{"formula": "6-atom Bi cluster on the Ru(0001) surface", "case": "lowest-energy flat-lying configuration", "xc": "r²SCAN+rVV10", "shortest Bi-Bi distance within the cluster [Å]": 3.19, "shortest distance to a surface Ru atom [Å]": 2.62, "net Bader charge on the cluster [e]": 1.01, "net Hirshfeld spin moment on the cluster [μB]": 0.0, "adhesion energy against the free cluster frozen in this shape (positive if bound) [eV]": 19.09}